DFT results

With RPBE on rescaled r2SCAN geometries, we obtain for an excess oxygen atom in a-Cu50Ta50 (not ZPE-corrected, lowest-energy site of one cell, surrounding Ta atoms at 2.02, 2.05, 2.09 and 2.11 Å) (remark: not checked against measurements; a learned potential made the glass) an E_sol (most stable site, per atom, vs. triplet O2 gas) of -3.42 eV.
With ωB97M-V/SMD//B3LYP-D4, we obtain for the attack of HF2⁻, accompanied by NH4⁺, that cleaves the Si–N bond of Si(CH3)(NH2)2-NHSiH3 (a molecular model of SiCN) in water (microsolvated by 3 additional H2O, c(preassociated etchant) = 1 mol/L, competing associative path, not the lowest path found) (remark: this method missed its lab check; ωB97M-V's Si-N barriers are far below those from measured etch rates) a Δ‡G at 25 °C (greatest increase from the reactants or any preceding local minimum) of 54.5 kJ/mol.
With r²SCAN, we obtain for a Zn atom (with a share of the trapped electrons; neighbours O at 1.95, 1.99 and 2.04 Å; nearest metal Zn at 2.41 Å; 1.83 Å from the defect) at an O vacancy holding one H (charge -1; as H on metal; the missing O was bonded to 4 Zn; nearest metals Zn at 1.6 Å, Zn at 1.8 Å, Zn at 1.8 Å, Zn at 2.5 Å and Zn at 3.4 Å) in amorphous Ga-Zn oxide (Ga:Zn = 1:5) (remark: such values missed their lab check; a learned potential made the glass; metals trap two of the electrons, and in HSE06 such forms are almost never as stable as charge +1) a ⁶⁷Zn quadrupolar coupling constant C_Q of 12.5 MHz and an EFG asymmetry parameter η of 0.03.
With LDA, we obtain for layered hexagonal ZnO alloyed with Be (25% of the cation sublattice), flat layers imposed (epitaxial constraint: wurtzite-phase (0001), biaxial strain -3%, single quasirandom configuration, Zn36Be12O48) (remark: not checked against measurements) a unit-cell parameter a of 2.963 angstrom and a c of 5.634 angstrom.